Simulation summary

- Ag1 Mg2 O6 W1 (P1): r2SCAN and HSE06 (remark: signs depend on the cell's orientation) piezoelectric strain coefficient (d11) -2.6 pC/N, piezoelectric strain coefficient (d12) 5.4 pC/N, piezoelectric strain coefficient (d13) 1.1 pC/N, piezoelectric strain coefficient (d14) -22.4 pC/N, piezoelectric strain coefficient (d15) -2.1 pC/N, piezoelectric strain coefficient (d16) 5.6 pC/N
- Al2 S2 Se1 (I4$_{1}$md), n-type carriers: HSE06 with spin–orbit coupling Seebeck coefficient at 900 K (doping 1e+18 per cm³) -519 μV/K, Seebeck coefficient at 900 K (doping 1e+19 per cm³) -323 μV/K, Seebeck coefficient at 900 K (doping 1e+20 per cm³) -150 μV/K
- As2 Bi1 S4 (P1): HSE06 electronic permittivity 8.88, refractive index 2.98, birefringence 0.373, reflectance below the gap 0.247, electronic polarisability 29.8 Å³ per formula unit
- Ga4 Mn1 Se8 Zn1 (P$\bar{4}$), temperature: 300 K: r2SCAN+rVV10 frequency below which heat is carried in 100 nm grains (50%) 47 cm-1, frequency below which heat is carried in 100 nm grains (90%) 89 cm-1
- Ba1 O14 P4 Sc2 (P$\bar{1}$): r²SCAN mean on site force constant (Ba) 63 N/m, mean on site force constant (Sc) 278 N/m, mean on site force constant (P) 1028 N/m, mean on site force constant (O) 363 N/m
- Mn2 Pt1 Se6 (C2/m), temperature: 300 K: r2SCAN+rVV10 lattice thermal conductivity within one 100 nm grain (a) 4.5 W/(m K), lattice thermal conductivity within one 100 nm grain (b) 16 W/(m K), lattice thermal conductivity within one 100 nm grain (c) 3.5 W/(m K)
- Mg1 S2 Zn1 (R3m), holes: HSE06 with spin–orbit coupling Seebeck coefficient at 300 K (doping 1e+18 per cm³) 591 μV/K, Seebeck coefficient at 300 K (doping 1e+19 per cm³) 396 μV/K, Seebeck coefficient at 300 K (doping 1e+20 per cm³) 216 μV/K, Seebeck coefficient at 300 K (doping 1e+21 per cm³) 87 μV/K
- Cd1 Mg1 Se4 Zn2 (I$\bar{4}$2m), holes: HSE06 with spin–orbit coupling Seebeck coefficient at 600 K (doping 1e+18 per cm³) 627 μV/K, Seebeck coefficient at 600 K (doping 1e+19 per cm³) 430 μV/K, Seebeck coefficient at 600 K (doping 1e+20 per cm³) 241 μV/K, Seebeck coefficient at 600 K (doping 1e+21 per cm³) 98 μV/K
- Al1 Ga3 O6 (R$\bar{3}$): r²SCAN thermal expansion at 300 K (a) 6.1 ppm/K, thermal expansion at 300 K (b) 6.1 ppm/K, thermal expansion at 300 K (c) 7.7 ppm/K
- Mg7SiN6 (Ibam): HSE06 electronic permittivity 4.70, refractive index 2.17, birefringence 0.025, reflectance below the gap 0.136, electronic polarisability 20.9 Å³ per formula unit
- Mn2 Ni1 O6 (P$\bar{3}$1m): r2SCAN+U rms displacement along one axis at 298 K (Ni) 0.063 Å, rms displacement along one axis at 298 K (Mn) 0.061 Å, rms displacement along one axis at 298 K (O) 0.075 Å
- N3 W1 Y1 (Ama2): r²SCAN strongest Raman line 109 cm-1, strongest Raman line percent of area 19, strongest Raman line efficiency 990 ×10⁻⁹ per cm per sr, total Raman efficiency 5300 ×10⁻⁹ per cm per sr, mean electronic permittivity 6.74